First-principles data

At the GGA-PBEsol level, Al₂GaYN₄ (Pmm2) shows a volume of 12.3 Å³/atom.
At the PET-MAD-S 1.6 (machine-learned potential) level, WZnBa₂S₆ (Fm3̄m) shows a lowest optical phonon at the zone centre (negative if imaginary) of -64.27 cm⁻¹.